Task: estimate the DFT (PBEsol) result for HfZrMoPd (space group P4mm).
Answer: room-temperature resistivity 21 μΩ-cm

Q: What does r2SCAN meta-GGA give for TaTi2C2N (space group P3m1, no. 156)?
A: The room-temperature resistivity is 26 μΩ-cm.

Task: estimate the r2SCAN meta-GGA result for CaAuSi (space group P-6m2, no. 187) (lattice parameters set to SrAuSi values).
Answer: room-temperature resistivity 20 μΩ-cm

In the lab, Ta2C (hexagonal) shows a resistivity of 80 μΩ cm.
Task: estimate the DFT (PBEsol) result for Ta2C (space group Pnnm, no. 58).
Answer: room-temperature resistivity 21 μΩ-cm

Q: What does r2SCAN meta-GGA give for SrPt4Ag (space group F-43m, no. 216)?
A: The room-temperature resistivity is 25 μΩ-cm.

Q: What does DFT (PBEsol) give for Y2Si3 (space group Fdd2, no. 43) (lattice parameters set to Sc2Si3 values)?
A: The room-temperature resistivity is 31 μΩ-cm.

Task: estimate the DFT (PBEsol) result for TiVGe2Si2 (space group C2, no. 5) (lattice parameters set to TiNbGe2Si2 values).
Answer: room-temperature resistivity 21 μΩ-cm

Q: What does DFT (PBEsol) give for W3B2 (space group P4/mbm, no. 127)?
A: The room-temperature resistivity is 21 μΩ-cm.

Q: What does r2SCAN meta-GGA give for NbPd2 (space group Immm, no. 71)?
A: The room-temperature resistivity is 12 μΩ-cm.

Task: estimate the r2SCAN meta-GGA result for Si3C (space group P-4m2, no. 115) (biaxial ε∥ = -0.8%, (001) plane) (remark: doubtful).
Answer: room-temperature resistivity 58 μΩ-cm

Task: estimate the r2SCAN meta-GGA result for YCdCu (space group I4mm, no. 107).
Answer: room-temperature resistivity 31 μΩ-cm

Q: What does r2SCAN meta-GGA give for TaNbW6 (space group Cmmm)?
A: The room-temperature resistivity is 5 μΩ-cm.